First-principles data

Q: What does LDA+U give for the neutral H_i defect in Hg1 Mn1 O3 (space group R-3) (30-site supercell)?
A: The cell spin magnetic moment is 1 μ_B and the largest single-site spin moment (m_max) is 3.725 μ_B.

Q: What does PBEsol give for a vanadium substitutional on W in Ca1 O4 W1 (space group I4_1/amd) (1-in-6 replacement)?
A: The cell spin magnetic moment is 1 μ_B and the largest single-site spin moment (m_max) is 0.205 μ_B.

Q: What does r2SCAN give for the Fe_V defect in C6 Ti3 V2 Zr1 (space group C2/m) (1-in-6 replacement) (remark: doubtful)?
A: The cell spin magnetic moment is 1.852 μ_B.

Q: What does optPBE-vdW give for Ru substituting for Cu in CuPN2 (space group I-42d) (1 in 8)?
A: The cell spin magnetic moment is 2.999 μ_B and the largest single-site spin moment (m_max) is 1.918 μ_B.